DFT results

When Ta2TiN in P4/nmm, No. 129 (fixed TiV2N cell) is calculated with GGA-PBEsol, the phonon-limited basal-plane resistivity at 300 K is 12.15 micro-ohm cm, the c-axis electron-phonon resistivity at 300 K is 34.24 micro-ohm cm, the electron-phonon coupling constant λ is 0.488 and the electron mean free path (EMFP) at 300 K is 6.570 nm.
We ran GGA-PBEsol on Ir2MoMg in P4/mmm, No. 123 (remark: doubtful) and found that its phonon-limited basal-plane resistivity at 300 K is 12.99 micro-ohm cm, its c-axis electron-phonon resistivity at 300 K is 9.743 micro-ohm cm, its electron-phonon coupling constant λ is 0.597 and its electron mean free path (EMFP) at 300 K is 9.136 nm.
We ran GGA-PBEsol on Au3Mg in I4/mmm, No. 139 and found that its phonon-limited basal-plane resistivity at 300 K is 5.865 micro-ohm cm, its c-axis electron-phonon resistivity at 300 K is 4.471 micro-ohm cm, its electron-phonon coupling constant λ is 0.271 and its electron mean free path (EMFP) at 300 K is 18.88 nm.
We ran r²SCAN on AlGa2Ti in I-4m2, No. 119 (fixed ZrGa2Al cell) and found that its phonon-limited basal-plane resistivity at 300 K is 14.79 micro-ohm cm, its c-axis electron-phonon resistivity at 300 K is 17.90 micro-ohm cm, its electron-phonon coupling constant λ is 0.267 and its electron mean free path (EMFP) at 300 K is 10.16 nm.
When BaCd2AuZn in I4mm (on the lattice of BaMg2AuZn) is calculated with r²SCAN, the phonon-limited basal-plane resistivity at 300 K is 26.58 micro-ohm cm, the c-axis electron-phonon resistivity at 300 K is 32.53 micro-ohm cm, the electron-phonon coupling constant λ is 0.662 and the electron mean free path (EMFP) at 300 K is 5.282 nm.
When In5RhSc in P4/mmm, No. 123 is calculated with r²SCAN, the phonon-limited basal-plane resistivity at 300 K is 13.56 micro-ohm cm, the c-axis electron-phonon resistivity at 300 K is 20.59 micro-ohm cm, the electron-phonon coupling constant λ is 0.285 and the electron mean free path (EMFP) at 300 K is 11.86 nm.
We ran GGA-PBEsol on PtZrGe2 in P4/nmm, No. 129 (fixed ZrCoGe2 cell) and found that its phonon-limited basal-plane resistivity at 300 K is 17.63 micro-ohm cm, its c-axis electron-phonon resistivity at 300 K is 31.77 micro-ohm cm, its electron-phonon coupling constant λ is 0.482 and its electron mean free path (EMFP) at 300 K is 7.580 nm.
We ran GGA-PBEsol on PdZr2N in R-3m, No. 166 (fixed Ti2PdN cell) and found that its phonon-limited basal-plane resistivity at 300 K is 17.01 micro-ohm cm, its c-axis electron-phonon resistivity at 300 K is 49.46 micro-ohm cm, its electron-phonon coupling constant λ is 0.525 and its electron mean free path (EMFP) at 300 K is 5.060 nm.
We ran r²SCAN on Zn2Ni2MoTi in P-3m1, No. 164 and found that its phonon-limited basal-plane resistivity at 300 K is 27.41 micro-ohm cm, its c-axis electron-phonon resistivity at 300 K is 28.82 micro-ohm cm, its electron-phonon coupling constant λ is 0.226 and its electron mean free path (EMFP) at 300 K is 7.504 nm.
We ran GGA-PBEsol on Ir3Pt in P4/mmm and found that its phonon-limited basal-plane resistivity at 300 K is 6.899 micro-ohm cm, its c-axis electron-phonon resistivity at 300 K is 8.743 micro-ohm cm, its electron-phonon coupling constant λ is 0.392 and its electron mean free path (EMFP) at 300 K is 7.021 nm.
When Nb2TaC3 in P-6m2, No. 187 (fixed TaMo2C3 cell) is calculated with GGA-PBEsol, the phonon-limited basal-plane resistivity at 300 K is 36.63 micro-ohm cm, the c-axis electron-phonon resistivity at 300 K is 54.23 micro-ohm cm, the electron-phonon coupling constant λ is 1.232 and the electron mean free path (EMFP) at 300 K is 2.004 nm.
When ZrHf3C2N2 in P4/mmm, No. 123 is calculated with GGA-PBEsol, the phonon-limited basal-plane resistivity at 300 K is 12.68 micro-ohm cm, the c-axis electron-phonon resistivity at 300 K is 15.95 micro-ohm cm, the electron-phonon coupling constant λ is 0.431 and the electron mean free path (EMFP) at 300 K is 9.557 nm.
We ran r²SCAN on Sr4SnP in P4/mmm and found that its phonon-limited basal-plane resistivity at 300 K is 58.85 micro-ohm cm, its c-axis electron-phonon resistivity at 300 K is 37.21 micro-ohm cm, its electron-phonon coupling constant λ is 0.191 and its electron mean free path (EMFP) at 300 K is 8.467 nm.
When Cu4Ti3Si2 in P-62m, No. 189 is calculated with r²SCAN (remark: doubtful), the phonon-limited basal-plane resistivity at 300 K is 80.08 micro-ohm cm, the c-axis electron-phonon resistivity at 300 K is 63.89 micro-ohm cm, the electron-phonon coupling constant λ is 0.303 and the electron mean free path (EMFP) at 300 K is 4.091 nm.
We ran GGA-PBEsol on YRhCuSi2 in I-4m2 (on the lattice of YAuCuSi2) and found that its phonon-limited basal-plane resistivity at 300 K is 37.12 micro-ohm cm, its c-axis electron-phonon resistivity at 300 K is 19.90 micro-ohm cm, its electron-phonon coupling constant λ is 0.498 and its electron mean free path (EMFP) at 300 K is 4.440 nm.
We ran r²SCAN on Ag3YMg2 in P4/mmm, No. 123 and found that its phonon-limited basal-plane resistivity at 300 K is 9.925 micro-ohm cm, its c-axis electron-phonon resistivity at 300 K is 12.64 micro-ohm cm, its electron-phonon coupling constant λ is 0.345 and its electron mean free path (EMFP) at 300 K is 11.29 nm.